When a neutral Ca atom interacting with a neutral Xe atom in vacuum (lowest state identified, atoms colliding head-on, vs. initial relative kinetic energy) is calculated with scalar-relativistic LDA (remark: not checked against measurements), the distance of closest approach (at 1000 eV) is 0.608 Å and the distance of closest approach (at 3000 eV) is 0.4182 Å.
We ran scalar-relativistic PBE0 on a neutral Si atom interacting with a neutral La atom in vacuum (lowest state identified, atoms colliding head-on, vs. initial relative kinetic energy) (remark: not checked against measurements) and found that its distance of closest approach (at 1000 eV) is 0.562 Å and its distance of closest approach (at 3000 eV) is 0.3794 Å.